## H-decorated O vacancy near the interface of amorphous Al2O3 on amorphous SiO2, at a depth of 0.6 Å in amorphous Al2O3 from interface 1
DFT (r2SCAN) results
remark: one site in one model; a metastable level in HSE06; the passivant doesn't stay bonded at the defect; includes a wider rearrangement of the stack; an unsure charge correction; its depth differs with its charge; the same calculation in HSE06 missed its lab check
transition level above valence band of amorphous Al2O3 (+3/+2): 3.26 eV